* Mg4Pt2Ag3 (C2/m): DFT (r2SCAN) interband contribution to ε2 at 3 eV 7.6, interband contribution to ε2 at 5 eV 3.3
* CaCu8Sb4 (I4/m): DFT (r2SCAN) interband contribution to ε2 at 0.5 eV 51, interband contribution to ε2 at 0.75 eV 25, interband contribution to ε2 at 1 eV 21, interband contribution to ε2 at 1.25 eV 18, interband contribution to ε2 at 1.5 eV 16, interband contribution to ε2 at 2 eV 20
* MgScNb2N4 (P2/m): DFT (r2SCAN) interband contribution to ε2 at 3 eV 8.5, interband contribution to ε2 at 5 eV 4.1
* Pd6PtAg (P4/mmm): DFT (r2SCAN) interband contribution to ε2 at 0.5 eV 131, interband contribution to ε2 at 0.75 eV 77, interband contribution to ε2 at 1 eV 49, interband contribution to ε2 at 1.25 eV 36, interband contribution to ε2 at 1.5 eV 30, interband contribution to ε2 at 2 eV 18
* Ca2Au6Zn9 (P6/mmm): DFT (r2SCAN) interband contribution to ε2 at 3 eV 4.9, interband contribution to ε2 at 5 eV 5.4
* Pd3Cu4Au2 (C2/m): DFT (r2SCAN) interband contribution to ε2 at 0.5 eV 48, interband contribution to ε2 at 0.75 eV 42, interband contribution to ε2 at 1 eV 30, interband contribution to ε2 at 1.25 eV 25, interband contribution to ε2 at 1.5 eV 22, interband contribution to ε2 at 2 eV 16
* Zr2PdSb (P21/m): DFT (r2SCAN) interband contribution to ε2 at 3 eV 15, interband contribution to ε2 at 5 eV 10
* Ca2Zn3Ga4Al (P-4m2): DFT (r2SCAN) interband contribution to ε2 at 3 eV 21, interband contribution to ε2 at 5 eV 5.6
* Zr2Be2Zn (Cmmm): DFT (r2SCAN) interband contribution to ε2 at 3 eV 13, interband contribution to ε2 at 5 eV 8.6
* CaCr4C4 (I4/m): DFT (r2SCAN) interband contribution to ε2 at 3 eV 12, interband contribution to ε2 at 5 eV 10
* TiMoS3 (P21/m): DFT (r2SCAN) interband contribution to ε2 at 0.5 eV 36, interband contribution to ε2 at 0.75 eV 25, interband contribution to ε2 at 1 eV 20, interband contribution to ε2 at 1.25 eV 14, interband contribution to ε2 at 1.5 eV 11, interband contribution to ε2 at 2 eV 8.9
* Sr2Ni2Cu15 (R-3m): DFT (r2SCAN) interband contribution to ε2 at 3 eV 9.8, interband contribution to ε2 at 5 eV 4.2
* Ni3Ga2S2 (R-3m): DFT (r2SCAN) interband contribution to ε2 at 3 eV 11, interband contribution to ε2 at 5 eV 6.9
* Ta3Ru (P4/mmm): DFT (r2SCAN) interband contribution to ε2 at 0.5 eV 69, interband contribution to ε2 at 0.75 eV 56, interband contribution to ε2 at 1 eV 47, interband contribution to ε2 at 1.25 eV 37, interband contribution to ε2 at 1.5 eV 32, interband contribution to ε2 at 2 eV 22
* Mg3ZnGa3Ge2 (P-62m): DFT (r2SCAN) interband contribution to ε2 at 0.5 eV 45, interband contribution to ε2 at 0.75 eV 25, interband contribution to ε2 at 1 eV 29, interband contribution to ε2 at 1.25 eV 36, interband contribution to ε2 at 1.5 eV 35, interband contribution to ε2 at 2 eV 45
* YFe2GeSi (I4mm): DFT (r2SCAN) interband contribution to ε2 at 0.5 eV 37, interband contribution to ε2 at 0.75 eV 32, interband contribution to ε2 at 1 eV 27, interband contribution to ε2 at 1.25 eV 23, interband contribution to ε2 at 1.5 eV 21, interband contribution to ε2 at 2 eV 16
* Au2Be (I4/mmm): DFT (r2SCAN) interband contribution to ε2 at 0.5 eV 44, interband contribution to ε2 at 0.75 eV 36, interband contribution to ε2 at 1 eV 32, interband contribution to ε2 at 1.25 eV 20, interband contribution to ε2 at 1.5 eV 9.1, interband contribution to ε2 at 2 eV 3.9
* MgCuSi (Imm2): DFT (r2SCAN) interband contribution to ε2 at 3 eV 22, interband contribution to ε2 at 5 eV 7.5
* Ag6GeO4(SO4) (I41/amd): DFT (r2SCAN) interband contribution to ε2 at 0.5 eV 0.01, interband contribution to ε2 at 0.75 eV 0.02, interband contribution to ε2 at 1 eV 0.19, interband contribution to ε2 at 1.25 eV 0.83, interband contribution to ε2 at 1.5 eV 1.4, interband contribution to ε2 at 2 eV 1.3
* Zn2Sb (C2/m): DFT (r2SCAN) interband contribution to ε2 at 0.5 eV 57, interband contribution to ε2 at 0.75 eV 49, interband contribution to ε2 at 1 eV 41, interband contribution to ε2 at 1.25 eV 41, interband contribution to ε2 at 1.5 eV 37, interband contribution to ε2 at 2 eV 31
* Mg4Ga2Al5 (P2/m): DFT (r2SCAN) interband contribution to ε2 at 0.5 eV 197, interband contribution to ε2 at 0.75 eV 115, interband contribution to ε2 at 1 eV 61, interband contribution to ε2 at 1.25 eV 43, interband contribution to ε2 at 1.5 eV 34, interband contribution to ε2 at 2 eV 22
* Au4Al (I4/m): DFT (r2SCAN) interband contribution to ε2 at 0.5 eV 62, interband contribution to ε2 at 0.75 eV 49, interband contribution to ε2 at 1 eV 37, interband contribution to ε2 at 1.25 eV 16, interband contribution to ε2 at 1.5 eV 12, interband contribution to ε2 at 2 eV 9.7
* Sc2Ir4GaAl (P4/mmm): DFT (r2SCAN) interband contribution to ε2 at 0.5 eV 38, interband contribution to ε2 at 0.75 eV 31, interband contribution to ε2 at 1 eV 36, interband contribution to ε2 at 1.25 eV 36, interband contribution to ε2 at 1.5 eV 34, interband contribution to ε2 at 2 eV 30
* Ca3Pt6SiB2 (R-3m): DFT (r2SCAN) interband contribution to ε2 at 0.5 eV 83, interband contribution to ε2 at 0.75 eV 43, interband contribution to ε2 at 1 eV 32, interband contribution to ε2 at 1.25 eV 28, interband contribution to ε2 at 1.5 eV 20, interband contribution to ε2 at 2 eV 13